W₃Mo₅ (C2/m), sheared by +4.5% between the [001] and [010] axes / DFT (LDA) / density of states N(E) averaged over approximately EF ± 0.2 eV: 0.543 states/eV per atom
Ti₄CN₃ (Cmmm) / DFT-PBEsol / density of states N(E) averaged over approximately EF ± 0.2 eV: 0.356 states/eV per atom